We ran r2SCAN molecular dynamics on the gallium recoil atom in cubic GaSb (space group F-43m) (bonded to 4 Sb, 144-atom cell at 0 K, kicked about 3° off [110], 38° from pointing at a bonded neighbour, on a line that passes 0.2 Å from the Ga atom 4.3 Å ahead, one trajectory after a recoil of 8.29 eV) and found that its residual Ga vacancy count is 1, its residual Sb vacancy count is 0.00, its final N_int + N_off-site + N_antisite is 1, its like-atom replacement count is 0.00 and its final displacement of the primary knock-on atom is 5.2 angstrom.
We ran r2SCAN molecular dynamics on the oxygen recoil atom in InGaZnO4 (layered, Ga/Zn-ordered structure, axes b < a < c, bonded to 3 In and 1 Zn, 182-atom cell at 0 K, kicked about 3° off [010], 43° from pointing at a bonded neighbour, on a line that passes 0.2 Å from the O atom 3.3 Å ahead, one trajectory after a recoil of 14.3 eV) and found that its residual Ga vacancy count is 0.00, its residual In vacancy count is 0.00, its residual O vacancy count is 1, its residual Zn vacancy count is 0.00, its final N_int + N_off-site + N_antisite is 2 and its like-atom replacement count is 0.00.